DFT results

We ran PBEsol on the band of the rock of CH3 bonded to Si (mixed with the antisymmetric Si-C stretch of CH3 bonded to Si; the 2nd highest in wavenumber of 3 such; 2 modes per cell) at the reacting site before the step O-SiMe3* + ZrCl4 → O-ZrCl3* + SiMe3Cl (earlier: SiMe3(NMe2) binds at O-H and loses NMe2 as HNMe2) on α-cristobalite SiO$_{2}$(101) slab bearing 4.9 single silanols (≡Si-OH) per square nanometer of surface (simulation cell of 1.6 nm²) (remark: not checked against measurements; rough, from few k-points) and found that its in-plane infrared intensity I$_{x}$ + I$_{y}$ per cell is 86 km/mol.